DFT results

With r²SCAN, we obtain for trigonal PbCrPaO6 in #149 a nearest neighbours (Cr–O) of 2.00 Å, a nearest neighbours (Pb–O) of 2.17 Å and a nearest neighbours (Pa–O) of 2.20 Å.

Calculations on monoclinic Ag3OF in #12 with r²SCAN yield a states at the Fermi level per eV per atom of its element (Ag 4d) of 0.053, a states at the Fermi level per eV per atom of its element (O 2p) of 0.14 and a states at the Fermi level per eV per atom of its element (F 2p) of 0.018.